{"formula": "Hf0.5Zr0.5O2 in the tetragonal P42/nmc phase with 6.25% cerium substitution on the cation sublattice", "case": "in-plane lattice fixed to the polar phase's (001) plane at -1% biaxial strain, most stable orientation of this phase, one Hf15Zr15Ce2O64 special quasirandom structure", "xc": "HSE06 on r²SCAN+rVV10 geometries", "remark": "the same calculation in r2SCAN+rVV10 missed its lab check", "energy relative to the polar orthorhombic Pca2_1 film [meV per formula unit]": 41.4}
{"formula": "monoclinic (P21/c) HfO2", "case": "clamped to the polar phase's (101) plane at -1% biaxial strain, in its own lowest orientation", "xc": "r²SCAN+rVV10", "remark": "not checked against measurements; the monoclinic phase is strongly distorted", "energy relative to the polar orthorhombic Pca2_1 film [meV per formula unit]": 54.8}
{"formula": "tetragonal (P42/nmc) ZrO2 with Gd on 6.25% of the cation sites and compensating vacancies on 1.56% of the O sites", "case": "clamped to the polar phase's (001) plane at +2% biaxial strain, in its own lowest orientation, one quasi-random Zr30Gd2O63 cell", "xc": "DFT (LDA)", "remark": "the same calculation in r2SCAN+rVV10 missed its lab check; the tetragonal cell is distorted, and is tetragonal only on average", "energy relative to the polar orthorhombic Pca2_1 film [meV per formula unit]": 9.1}
{"formula": "polar orthorhombic (Pca21) Hf0.5Zr0.5O2 with Ca on 3.12% of the cation sites and compensating vacancies on 1.56% of the O sites", "case": "in-plane lattice fixed to the polar phase's (111) plane at +2% biaxial strain, most stable orientation of this phase, one Zr16Hf15CaO63 special quasirandom structure", "xc": "DFT-r2SCAN", "remark": "not checked against measurements", "energy relative to the polar orthorhombic Pca2_1 film [meV per formula unit]": 0.0}
{"formula": "antipolar o-HfO2 (Pbca) with 3.12% Ba cation substitution compensated by 1.56% vacancies on the O sublattice", "case": "in-plane lattice fixed to the polar phase's (001) plane at -1% biaxial strain, most stable orientation of this phase, one Hf31BaO63 special quasirandom structure", "xc": "DFT-PBEsol", "remark": "not checked against measurements", "energy relative to the polar orthorhombic Pca2_1 film [meV per formula unit]": -21.7}